Q: What does GGA-PBEsol give for the Au$_{\mathrm{Co}}$ defect in tetragonal NiCo$_{2}$RuSi$_{8}$ (P4/mmm) (substituted fraction x = 1/4)?
A: The unit cell dimension c is 5.438 Å, the mean dopant–neighbour distance over the 8 closest atoms is 2.533 Å and the lattice volume change on a per-atom basis is 4.297 %.

Q: What does GGA-PBEsol give for the (10$\bar{1}$0) surface plane of wurtzite LiBr (7.2 Å thick)?
A: The conduction band minimum below the vacuum level is 2.15 eV.

Task: estimate the GGA-PBE result for a 2D sheet of Sn$_{2}$Ge$_{2}$H (chlorine replacing the outermost hydrogen).
Answer: workfunction 6.19 eV

Task: estimate the GGA-PBEsol result for the (111) surface of PbF2 (Fm-3m) (13.6 Å film).
Answer: conduction band minimum below the vacuum level 2.39 eV

Task: estimate the DFT-LDA result for orthorhombic Mg$_{2}$Ca$_{2}$LiB$_{3}$N$_{6}$ (Fmmm) (remark: doubtful: it includes the strain energy of another functional's geometry).
Answer: E$_{f}$ -1.18 eV/atom

Measurements on bulk CdSe (P63mc) find a band gap of 1.7 eV (300 K).
Q: What does HSE give for the (11-20) surface of wurtzite CdSe (P63mc) (8.6 Å film)?
A: The calculated energy band gap is 2.50 eV.

As measured, RuO2 (P42/mnm) has a formation enthalpy of -305 kJ/mol.
Q: What does SevenNet-l3i5 (machine-learned potential) give for rutile-type RuO$_{2}$?
A: The E$_{f}$ is -0.99 eV/atom.

Q: What does GGA-PBEsol give for the (11$\bar{2}$0) surface plane of CuPt-ordered GaInSb$_{2}$ (R3m) (4.5 Å thick)?
A: The ⟨d$_{NN}$⟩ is 2.658 Å, the extent of the slab's atomic coordinates along the surface normal is 3.042 Å and the shortest interatomic distance d$_{min}$ is 2.605 Å.

Q: What does DFT-LDA give for trigonal Co$_{2}$NiGe$_{2}$ (P3m1)?
A: The cell volume per atom is 12.2 Å³/atom.

Q: What does LAK give for triclinic Al$_{2}$B$_{2}$AsP$_{2}$Sb (P1)?
A: The density of states N(E) averaged over approximately E$_{F}$ ± 0.4 eV is 0.131 states/eV per atom.

Q: What does r²SCAN give for the (100) surface of PdNiGe2 (Pmn21) (3.5 Å film)?
A: The workfunction is 5.01 eV.

Task: estimate the SevenNet-0+D3(BJ) (machine-learned potential) result for monoclinic Li$_{8}$Ge$_{2}$SO$_{7}$ (Pm).
Answer: shear modulus (VRH average) 36.79 GPa, Hill Young's modulus E$_{H}$ 94.29 GPa, maximum zone-centre vibrational frequency of the computational cell 728.3 1/cm, ΔE$_{mix}$ vs. Cmcm Li$_{4}$GeO$_{4}$ and Cmcm Li$_{4}$GeS$_{4}$ 49.36 meV per atom, ν$_{H}$ 0.281 and aggregate compressional wave velocity V$_{P}$ 6.318 km s⁻¹

Q: What does DFT-LDA give for the (100) surface plane of monoclinic NiLiO$_{2}$ (C2/m) (4.7 Å thick)?
A: The maximum local spin moment is 0.598 Bohr magnetons.

Task: estimate the GGA-PBEsol result for the (11-20) surface of Mg3SSeTe (P3m1) (4.3 Å film).
Answer: ionization potential 6.27 eV

Task: estimate the GGA-PBEsol result for the neutral V$_{\mathrm{Ga}}$ defect (site 2 of 3) in rhombohedral Ga$_{3}$InO$_{6}$ (R3) (periodic cell with 40 atoms).
Answer: average displacement of first-nearest-neighbor atoms away from the defect site 0.168 Å and maximum host-atom displacement 0.204 Å

Task: estimate the PBE+D3 result for Ga substituting for Si in α-cristobalite SiO2 (P41212) (1 in 8).
Answer: net spin magnetic moment per cell 1 Bohr magnetons and maximum local spin moment 0.164 Bohr magnetons

Q: What does rev-vdW-DF2 give for a 2D sheet of CdI2-type HfS$_{2}$ (1 monolayer)?
A: The cleavage energy E$_{cl}$ is 0.35 J/m^2.

Task: estimate the MACE-MPA-0+D3(BJ) (machine-learned potential) result for tetragonal In$_{5}$P$_{4}$As (I$\bar{4}$m2).
Answer: cell volume per atom 26.5 Å³/atom

Q: What does RPBE give for orthorhombic TaYSi$_{2}$ (Pmc2$_{1}$)?
A: The calculated energy band gap is 0.00 eV.

Q: What does r²SCAN0 give for the neutral F$_{\mathrm{i}}$ defect in monoclinic InAlSc$_{4}$N$_{6}$ (C2/m) (periodic cell with 48 atoms)?
A: The calculated largest eigenvalue gap in the neighborhood of the Fermi level is 2.728 eV, the calculated energy gap between occupied and unoccupied states is 2.728 eV, the net spin magnetic moment per cell is 1 Bohr magnetons and the maximum local spin moment is 0.533 Bohr magnetons.

Task: estimate the GGA-PBE result for the Al$_{\mathrm{Ge}}$ defect (site 1 of 3) in monoclinic Ge$_{3}$Si$_{3}$N$_{8}$ (Cc) (substituted fraction x = 1/6).
Answer: lattice parameter along the a axis 8.110 Å, b 13.97 Å, unit cell dimension c 5.801 Å, mean dopant–neighbour distance over the 4 closest atoms 1.870 Å and lattice volume change on a per-atom basis 0.252 %

Task: estimate the rVV10 result for a sheet of YCl3 (C2/m) (2 layers) (remark: doubtful).
Answer: m$_{e}$* 1.36 m_0

Task: estimate the DFT-LDA result for a neutral N vacancy (site 2 of 8) in GaAl7N8 (Cm) (32-atom cell) (remark: doubtful).
Answer: net spin magnetic moment per cell 0.118 Bohr magnetons and maximum local spin moment 0.019 Bohr magnetons

Q: What does PET-MAD-S 1.6+D3(BJ) (machine-learned potential) give for orthorhombic Hg$_{4}$ZnS$_{5}$ (F222)?
A: The cell volume per atom is 24.3 Å³/atom.